With PBEsol, we obtain for a (100) slab of Co2NbScSb2 (space group Pmn21) (10.5 Å film) a surface energy of 1.93 J/m2.
Calculations on neutral Ga_Pt (next to 3 Ca, 2 Ga and 4 Sn) in Sn3GaPt2Ca2 (space group Cm) (32-atom cell, from the pure elements) with r²SCAN+SOC (remark: doubtful: it includes the strain energy of another functional's geometry) yield a defect formation energy of 1.80 eV.